When MoO2Cl2 adsorbed on a full inhibitor layer of butanethiol (bound by BuSH + F* → C4H9S* + HF; 4.2 per nm²) on amorphous HfO2 bearing 6.7 fluorine atoms per square nanometer (1.19 nm² cell, gas at 10 Pa) is calculated with transition-state theory on optB88-vdW//r²SCAN+rVV10 (remark: not checked against measurements; one patch of a glass that a learned potential made; the slab has a lower form; with estimated vibrations), the log10 of the equilibrium fractional coverage by the intact molecule, ignoring reactions (400 °C) is -7.1.